Computed values

K$_3$NdHo$_2$S$_6$ (C2/m, monoclinic)
functional: r2SCAN+rVV10
volume: 26 Å³ per atom

Ca$_2$Ta$_2$O$_7$ (Fd-3m, cubic)
functional: r2SCAN shifted to the HSE06 gap
refractive index at long wavelengths: 2.03
electronic permittivity: 4.13
refractive index at 589 nm: 2.08
Abbe number: 30
onset of direct absorption at 1 per μm: 4.22 eV
calculated onset above band gap: 0.43 eV

K$_2$Li$_2$ZrO$_4$ (C2/m, monoclinic)
functional: r2SCAN
electron density of states mass: 1.9 m_e
effective density of conduction states at 300 K: 6.6e+19 per cm³
distance to the next conduction band: 1.03 eV
hole mass: 3.8 m_e
hole density of states mass: 4.8 m_e
effective density of valence states at 300 K: 2.6e+20 per cm³

PdCuAuIn (Pmmm)
functional: r2SCAN
volume: 16 Å³ per atom